DFT results

Task: estimate the DFT-PBE result for the (110) surface of LiSn in P2/m (5.4 Å film).
Answer: specific surface energy 0.41 J/m²